Computed values

rev-vdW-DF2 predicts that chd adsorbed on Ru(0001) precovered with 1.9 C6H6 per nm² (1.59 nm² cell, chd: 1,3-cyclohexadiene) has a net charge of the adsorbed species by Bader analysis of -0.53 e, a work function shift upon adsorption of -0.08 eV and a highest harmonic vibrational frequency of the adsorbate of 3006 cm^-1.